Simulation summary

gaseous RuBr(CO)2, name: bromodicarbonylruthenium by binary-encounter-Bethe (BEB) theory on G0W0 levels//ωB97X-D3(BJ) (remark: not checked against measurements) -> total electron-impact ionization cross section at 10 eV 0.136 Å², total electron-impact ionization cross section at 12 eV 1.16 Å², total electron-impact ionization cross section at 15 eV 3.12 Å², total electron-impact ionization cross section at 20 eV 6.26 Å², total electron-impact ionization cross section at 30 eV 11.0 Å², total electron-impact ionization cross section at 50 eV 14.8 Å²
gaseous CdI2, name: cadmium diiodide by binary-encounter-Bethe (BEB) theory on G0W0 levels//ωB97X-D3(BJ) (remark: not checked against measurements) -> total electron-impact ionization cross section at 10 eV 0.0668 Å², total electron-impact ionization cross section at 12 eV 1.79 Å², total electron-impact ionization cross section at 15 eV 4.74 Å², total electron-impact ionization cross section at 20 eV 8.29 Å², total electron-impact ionization cross section at 30 eV 12.6 Å², total electron-impact ionization cross section at 50 eV 15.1 Å²